Calculated properties

Crystal; Case; Method; Remark; ¹⁷O quadrupole coupling C_Q (eQV_zz/h) [MHz]; η (EFG)
a-InGaZnO4 model prepared by cooling at 270 K/ps; O atom (bonded to 3 In and 1 Ga at 1.87 to 2.38 Å), quenched structure 7, no defects; r2SCAN; "such values missed their lab check; a learned potential made the glass"; 2.89; 0.29